Compound; Space group; Case; Method; Remark; Result
ZrHfO₄; Pc, No. 7; substitutional Cr impurity at the Hf site, polar orthorhombic phase, Hf and Zr in alternate (001) planes, charge -1, spin 3/2, about C1 symmetry, nucleus: Zr with 7 O at 2.04 to 2.27 Å, 3.36 Å from the atom with the most spin; HSE; "hardly checked against measurements for such a metal; the isotropic part is numerically unsure by about 3 MHz; the isotropic part lacks core polarization"; a_iso(⁹¹Zr) -2.43 MHz
orthorhombic Hf₀.₅Zr₀.₅O₂(100) film on an amorphous SiO₂ substrate; -; "Hf atom (bonded to 5 O at 1.94 to 2.16 Å; 2.3 Å from the defect's centre; 1.1 Å into the orthorhombic Hf0.5Zr0.5O2 from the interface) at an O vacancy (charge 0; 0.6 Å into the amorphous SiO2 from the interface) in a stack"; r2SCAN ΔSCF on HSE06 geometries; "atoms' shifts narrowly missed their lab check; one small model of the interface; the alloy is an ordered stand-in; includes a wider rearrangement of the stack; the frozen core made Hf's shifts 21% too large in test molecules"; Hf 4f core-level binding-energy shift relative to the mean line inside the defect-free orthorhombic Hf₀.₅Zr₀.₅O₂ 0.08 eV
polar orthorhombic (Pca21) Hf0.5Zr0.5O2 with N on 3.12% of the anion sites and compensating vacancies on 1.56% of the O sites; -; (111) film at +2% biaxial strain, one quasi-random Hf16Zr16O61N2 cell, single domain, axis 1 the long one and 3 along the polarization as counted from fluorite; DFT-LDA; not checked against measurements; "elastic constant C11 355 GPa; elastic constant C22 383 GPa; elastic constant C33 387 GPa; elastic constant C23 126 GPa; elastic constant C13 107 GPa; elastic constant C12 134 GPa"
one Se atom on free-standing graphene with a single C vacancy whose 3 rim atoms are replaced by N; -; -; HSE06-D3(BJ) on r2SCAN+rVV10 geometries; barely checked against measurements; E(host) + E(free atom) − E(host + atom) at the lowest-energy site 1.60 eV
4H-SiC; -; substitutional Sc impurity at the Si site next to a substitutional P impurity at the C site, on the quasi-cubic site of C and the quasi-cubic site of Si, net spin 1 μB at charge +1 and 0 μB at charge 0; r²SCAN; this method missed its lab check; "E(1+/0) - E_VBM 0.06 eV; E_CBM - E(1+/0) 2.54 eV"
substitutional F on the O site in amorphous In-Zn-O (In:Zn = 1:5); -; mean over sites; DD-PBE0; "a learned potential made the glass; not checked against measurements; a lower hop is often missed; one hop doesn't show how mobile it is; the sites that gave a value needn't be typical"; lowest energy barrier for one F jump between sites at charge state +1 1.61 eV
α-GaN; -; substitutional Zn impurity at the Ga site next to a substitutional Li impurity at the Ga site, net spin 2 μB at charge -1 and 1 μB at charge -2; HSE; "the pair isn't bound at some charges; from an extrapolated curve; such barriers missed their lab check, and real ones can be far lower"; "classical activation energy for electron capture at charge -1, from the CC diagram 0.62 eV; Marcus electron-capture barrier, q = -1 0.89 eV; hole capture barrier Eb (classical, CCD, initial charge state q = -2) 0.14 eV; Eb (Marcus), hole capture, q = -2 0.05 eV"
5-atom Ni nucleus on a Pt(111) substrate; -; lowest flat-lying form; r2SCAN+rVV10; -; "d_min(Ni-Ni) in the cluster 2.42 Å; shortest bond length to surface Pt 2.43 Å; overall charge state of the cluster from Bader charge analysis 1.52 e; total Hirshfeld spin moment of the cluster 5.5 Bohr magnetons; adhesion energy relative to the free cluster frozen in its supported geometry (positive = bound) 12.79 eV"
OH-terminated α-cristobalite SiO₂(101) with 4.9 OH nm⁻² as single silanols; -; "reaction O-ZnCl* + H2O → O-Zn(OH)* + HCl (co-reactant's ligand exchange; following O-H* + ZnCl2 → O-ZnCl* + HCl; the grafted Zn is bonded to one O and one OH of the surface), 1.63 nm² cell"; transition-state theory on HSE06-D3(BJ)//r2SCAN+rVV10 with a ωB97M-V cluster correction; "r2SCAN+rVV10 missed its lab check on barriers; the products lie above the transition state"; log10 k for the surface reaction of the adsorbed reactant (k in s⁻¹, 400 °C) 0.8
amorphous In-Zn oxide (In:Zn = 2:1); -; O atom (bonded to 2 In and 2 Zn at 1.96 to 2.35 Å), defect-free, quenched sample 5; HSE06 on r2SCAN geometries; "such values missed their lab check; a learned potential made the glass"; C_Q(¹⁷O) -2.84 MHz
bare TiN(100); -; "surface N atom (bonded to 5 Ti, and to Si of the adsorbate; 0.3 Å above the adsorbate-free surface's top heavy atom) beside intact adsorbed Si(OEt)4, coverage 0.86 per nm²"; PBEsol ΔSCF on r2SCAN+rVV10 geometries; "its lab check passed, but had no case like this; the hole is probably overscreened in this small cell"; "BE(N 1s) relative to the Fermi edge with single-line experimental calibration 397.40 eV; N 1s core-level shift with respect to the substrate line -0.03 eV"
zinc-blende GaAs; F-43m; B on Ga's site next to O on As's site, charge 0, spin 1/2, about C3v symmetry, nucleus: Ga with 4 As at 2.45 to 2.46 Å, 6.51 Å from the atom with the most spin, mean of 3 alike; HSE; "this charge is never the stable one; the isotropic part lacks core polarization"; "isotropic hyperfine parameter a(⁶⁹Ga) 22.2 MHz; axial hyperfine coupling constant b of ⁶⁹Ga (with A∥ = a + 2b) 0.53 MHz"
monoclinic HfO₂; P2₁/c, No. 14; interstitial H atom next to a substitutional Ta impurity at the Hf site, net spin 1 μB at charge +1 and 0 μB at charge 0, in a metastable form at charge +1; HSE; "one charge is never the lowest (negative U); a lower electronic state was found; one vibration describes it poorly; such barriers missed their lab check, and real ones can be far lower"; "classical activation energy for electron capture at charge +1, from the CC diagram 0.17 eV; Marcus electron-capture barrier, q = +1 0.00 eV"
second transition state in the aqueous cleavage of the Ge-O bond of Ge(OH)3-OSiH3 (a cluster model of SiGe's oxide) by OH⁻; -; "1 further explicit water, etchant at 1 mol/L, associative path; at this point: Ge-O breaks"; B3LYP-D4/C-PCM; -; "Ge(central)–O(leaving) bond length 2.576 Å; imaginary-mode frequency νi (magnitude) 94 cm⁻¹"
acidic Ge–Si hydrolysis (cluster: GeH₃-SiH₃, model for: SiGe, etchant: aq. H₃O⁺); -; 3 further explicit waters, etchant at 1 mol/L, direct path with no adduct; DLPNO-CCSD(T)/CBS//B3LYP-D4 plus ωB97M-V/SMD solvation; this method missed its lab check; "reactant-complex free energy at 25 °C, referenced to the free reactants 35.3 kJ/mol; G_rel of the TS (Ge–O formation + Ge–Si scission + 2 H transfers, 25 °C, zero at isolated reactants) 215.3 kJ/mol; G(product complex) − G(separated reactants) at 25 °C 31.1 kJ/mol"
splitting of surface-bound MoO₂Cl₂ into adsorbed MoOCl₂ and one oxygen adatom on the silicon-terminated (112) face of tetragonal MoSi₂ precovered with 7.3 hydrogen atoms per square nanometer; -; 1.24 nm² cell; r2SCAN+rVV10//rev-vdW-DF2; "the same calculation in rev-vdW-DF2 missed its lab check on clean surfaces' barriers; the surface itself rearranges; the layer rearranges into a higher form than its reference, and a lower one may exist; an adsorbed state may be short-lived; it may split as it lands"; Ea from the adsorbed reactant 0.78 eV
orthorhombic NiSi; Pnma, No. 62; interstitial O atom, most stable site, O next to 1 Si and 3 Ni; r²SCAN; -; "Bader charge on O -1.43 e; Bader atomic volume of oxygen 9.7 Å^3"
a regular Si-O bond near the interface of SiO2 on Si0.5Ge0.5(001) strained to Si; -; 0.6 Å into the Si0.5Ge0.5 from interface 1, total charge 0, reaction: Si-O + NH3 → Si-NH2 + H-O; RPBE; "one path at one site in one model; the bonds that change differ from those named; more than one step, with one saddle converged; not checked against measurements"; "forward barrier height 1.70 eV; reverse barrier 0.19 eV"
dimerized (100) surface of Si₀.₅Ge₀.₅ with (2×1) periodicity and one chlorine atom adsorbed on each dimer atom; -; "C atom (in C4H10AlO; bonded to 3 H and Al) of reacted AlMe2(OiPr) (split into C4H10AlClO (with Cl from the slab, with no bond to the surface) and CH3 (on Ge)), coverage 0.82 per nm²"; r2SCAN+rVV10; "one random arrangement of the alloy; other products may be lower"; "length of the C–H bond 1.09 Å; length of the C–Al bond 1.93 Å; height above the topmost non-hydrogen atom of the adsorbate-free surface 3.2 Å"
monoclinic ZrO₂(010) sandwiched between TiN(001) electrodes with an excess of 5.5 O atoms/nm²; -; "interstitial B (1.2 Å outside the electrode's outer plane; nearest its centre are B at 0.0 Å, O at 1.4 Å and O at 1.4 Å) in a stack"; PBEsol on r2SCAN geometries; "atoms' shifts narrowly missed their lab check; one small model of the interface; includes a wider rearrangement of the stack"; "initial-state N 1s core-level shift (CLS) in binding energy due to the defect for a single atom at 3.3 Å from its centre (lower in value of 2 inequivalent sites there) -0.14 eV; defect-induced chemical shift of the nitrogen 1s binding energy (initial state, one atom, higher-valued of 2 environments at 3.3 Å from the defect centre) 0.16 eV; initial-state O 1s binding energy shift due to the defect, for a single atom 3.3 Å from the defect centre -0.07 eV; initial-state Ti 2p binding energy shift due to the defect, for a single atom 3.5 Å from the defect centre 0.08 eV"
antipolar orthorhombic (Pbca) ZrO2 with Ga on 9.38% of the cation sites and V on 9.38% of the cation sites; -; stress-free, one quasi-random Zr26Ga3V3O64 cell; GGA-PBEsol; not checked against measurements; "smallest of the three pseudocubic lattice parameters 4.986 Å; pseudocubic lattice parameter bpc, with apc ≤ bpc ≤ cpc 5.054 Å; longest pseudocubic lattice parameter 5.212 Å"
reaction Hf(N(CH3)2)CpN* → Hf(N(CH3)2)(Cp)* + N* on Hf/N-terminated HfN(100); -; -; optB88-vdW//rev-vdW-DF2; the same calculation in rev-vdW-DF2 missed its lab check; Ea from the adsorbed reactant 2.62 eV
reaction AlH3(N(CH3)3)* → AlH3* + N(CH3)3* on Al/Sc-terminated Al3Sc(111) precovered with 3.0 (Cp) per nm²; -; 2.03 nm² cell; rev-vdW-DF2; "this method missed its lab check on clean surfaces' barriers; the surface itself rearranges; may include a further rebuilding of the surface; no saddle was found on the path"; peak energy of the proposed reaction pathway with respect to the adsorbed reactant 0.61 eV
reaction AlCpI2* → AlCpI* + I* on Al-terminated Ni2Al3(10-11); -; -; RPBE//rev-vdW-DF2; an adsorbate's ring lies on the surface, and has nearly left its metal; Ea from the adsorbed reactant 0.12 eV
amorphous In-Ga-Zn oxide (In:Ga:Zn = 1:1:2); -; "O atom (of a hydroxyl; neighbours Zn at 2.09 Å (which has 4 O), In at 2.16 Å (6 O), In at 2.32 Å (5 O); H at 0.995 Å; 1.0 Å from the defect) at interstitial H (charge +1; as a hydroxyl; nearest metals Zn at 2.5 Å, Zn at 2.5 Å, In at 2.7 Å, In at 2.7 Å and In at 2.7 Å)"; HSE06 ΔSCF on r2SCAN geometries; "a learned potential made the glass; includes a lasting rearrangement of the glass; without the cell's charged background, about 0.2 eV higher per unit of positive charge"; O 1s binding energy relative to the average for oxygen in the defect-free film 1.15 eV
isolated S adatom on Ir(111); -; -; RPBE; the same calculation in r2SCAN+rVV10 missed its lab check on barriers; adatom migration barrier for hopping in the most favorable direction 0.642 eV
pristine molybdenum (110) substrate; -; "I atom (bonded to Ti, and to 2 Mo of the surface; one of 2 alike) of intact adsorbed TiI4, coverage 0.89 per nm²"; r2SCAN+rVV10; "partly dissociated, with a bond stretched by over 18%; at best metastable, as a reacted form is lower"; "length of the I–Ti bond 2.86 Å; shortest adsorbate–surface I–Mo distance 2.89 Å; longest I–Mo bond length to the surface 2.96 Å; height above the topmost non-hydrogen atom of the adsorbate-free surface 2.7 Å"
gaseous IrI4; -; name: iridium tetraiodide; binary-encounter-Bethe (BEB) theory on G0W0 levels//ωB97X-D3(BJ); not checked against measurements; "rate coefficient for ionization by electron impact (Maxwell–Boltzmann distribution, k_BT_e = 2 eV) 1.9e-15 m³/s; rate coefficient for ionization by electron impact (Maxwell–Boltzmann distribution, k_BT_e = 3 eV) 1.2e-14 m³/s; rate coefficient for ionization by electron impact (Maxwell–Boltzmann distribution, k_BT_e = 5 eV) 6.5e-14 m³/s; rate coefficient for ionization by electron impact (Maxwell–Boltzmann distribution, k_BT_e = 10 eV) 2.7e-13 m³/s"
a-InGaO (In:Ga = 2:1); -; "O atom (bonded to 4 In; 3.89 Å from the defect) at interstitial H (charge +1; as a hydroxyl; nearest metals In at 2.6 Å, In at 2.6 Å, In at 2.8 Å, Ga at 2.8 Å and Ga at 3.0 Å)"; LAK on r2SCAN geometries; "such values missed their lab check; a learned potential made the glass"; C_Q(¹⁷O) 1.89 MHz
wurtzite AlN; P6₃mc, No. 186; substitutional O impurity at the N site next to a substitutional Be impurity at the Al site, charge 0, Cs symmetry, atom: the defect's O, with 3 Al as neighbours; r²SCAN; -; "largest principal self-force constant with all other atoms frozen 19.8 eV/Å²; middle eigenvalue of the on-site force-constant matrix with all other atoms held fixed 18.5 eV/Å²; on-site force constant along the softest direction (all other atoms fixed) 7.88 eV/Å²"
cubic Ag; Fm3̄m, No. 225; Pd solute substituting for Ag at the edge dislocation with Burgers vector 1/2⟨110⟩, Burgers vector 1/2⟨110⟩, line along ⟨112⟩, glide plane (111), one defect per 9.9 Å of line; r2SCAN on PBEsol geometries; this method missed its lab check; segregation energy to the dislocation, sign chosen so that positive means attraction 0.03 eV
bare β-Ga₂O₃ (010) surface; -; "Si atom (in C4H12N2Si; bonded to 2 N, and to 2 O of the surface) of reacted SiH(NMe2)3 (split into C4H12N2Si (on Ga and O), H (on Ga) and C2H6N (on Ga)), coverage 0.73 per nm²"; r2SCAN ΔSCF on r2SCAN+rVV10 geometries; "not checked against measurements; the surface is metastable, as it has a lower form; other products may be lower"; "Si 2p3/2 core-level shift relative to Si bonded to H and 3 N in gas-phase SiH(NMe2)3 1.94 eV; initial-state part of the Si 2p3/2 shift (relative to Si bonded to H and 3 N in gaseous SiH(NMe2)3) 2.96 eV; final-state (screening) part of the Si 2p3/2 shift (relative to Si bonded to H and 3 N in gaseous SiH(NMe2)3) -1.02 eV"